Calculated properties

Formula  Space group  Case  Functional  Remark  Result
Sc:ZrO₂ in the antipolar Pbca phase, 6.25 cation% Sc, with compensating V_O on 1.56% of O sites  -  εxx = εyy = +3% referred to the polar phase's (111) plane, this phase's own lowest-energy orientation, one SQS realization, Zr₃₀Sc₂O₆₃  r2SCAN+rVV10  not checked against measurements; the polar phase is strongly distorted  total energy relative to the ferroelectric orthorhombic (Pca2_1) film 6.7 meV per formula unit
monoclinic hafnia  P2₁/c, no. 14  S_O center, charge +3, spin 1/2, on the O site with 3 Hf at a mean 2.08 Å, about C1 symmetry, nucleus: Hf with 7 O at 2.09 to 2.25 Å and 1 S at 2.61 Å, 2.61 Å from the atom with the most spin  hybrid DFT (HSE06)  this charge is never the stable one; the isotropic part lacks core polarization  principal component of A(¹⁷⁷Hf) with the smallest absolute value -8.70 MHz; ¹⁷⁷Hf principal hyperfine coupling constant (middle by magnitude) -10.4 MHz; ¹⁷⁷Hf A-tensor eigenvalue of largest magnitude -10.6 MHz
amorphous SiO₂ surface with a coverage of 4.1 OH/nm²  -  etch step (*O)3SiF + H2S(g) → (*O)2SiF(SH) + *OH (H2S breaking the Si-O back bond), site: Si, initial bonds: F 1.58 Å, O 1.60 Å, O 1.61 Å, O 1.63 Å, bond broken: 1.63 Å, cell area: 1.45 nm²  r2SCAN+rVV10  one patch of a glass that a learned potential made; one site of one small amorphous model; the reference surface relaxed to a lower form; the surface is metastable, as it has a lower form  ΔZPE‡ (relative to the adsorbed state) -0.06 eV; ZPE correction to the transition-state energy relative to the separated reactants 0.01 eV; ZPE correction to E_ads (before reaction) 0.06 eV; vibrational zero-point correction to the product energy with respect to the infinitely separated reactants 0.12 eV
reaction WCp2* + O* → W(Cp)* + cyclo[CH(O)CHCHCHCH]* on W(110)  -  -  r2SCAN+rVV10//rev-vdW-DF2  the same calculation in rev-vdW-DF2 missed its lab check; the saddle is only one stage's, and another may be higher; DFT didn't follow the whole path  barrier height from the separately adsorbed reactants 2.50 eV
isolated Tc⁰–Cd⁰ atom pair  -  different orbitals for different spins, lowest state found  scalar-relativistic CCSD(T)  unlike r2SCAN's  net number of unpaired electrons at 1.3 Å 1; net number of unpaired electrons at 1.6 Å 1
Hf₀.₅Zr₀.₅O₂ in the polar orthorhombic Pca2_1 structure with La replacing 3.12% and Y replacing 3.12% of the cations, charge-balanced by vacancies on 1.56% of the O sites  -  fully relaxed, one Hf₁₅Zr₁₅LaYO₆₃ SQS, uniform shift-across (SA) switching path through Pbcm, O passing through the cation planes  DFT-LDA  the same calculation in r2SCAN+rVV10 missed its lab check; real films switch at far lower fields  intrinsic switching field from the maximum slope of the energy path, forward 17.0 MV/cm; intrinsic switching field from the maximum slope of the energy path, backward 17.6 MV/cm
H-passivated Si(100)-2×1 with each dimer atom bonded to one H  -  reaction RuCpEt(CO)2 → Ru(C5H5)Et(CO)* + CO (RuCpEt(CO)2 = dicarbonyl(cyclopentadienyl)(ethyl)ruthenium), 1.18 nm² slab cell, gas phase at 10 Pa  transition-state theory on optB88-vdW//r2SCAN+rVV10  r2SCAN+rVV10 missed its lab check on sticking probabilities; a lower path may exist; with estimated vibrations  log10 k_fwd (k_fwd in s⁻¹, adsorbed reactant) at 250 °C -7.4
Al-doped polar orthorhombic Hf₀.₅Zr₀.₅O₂ (Pca2₁) with Al on 6.25% of cation sites and charge-compensating vacancies on 1.56% of O sites  -  unstressed, disorder represented by a single Hf₁₅Zr₁₅Al₂O₆₃ quasirandom cell  r2SCAN+rVV10  not checked against measurements  ε∞ (mean) 4.79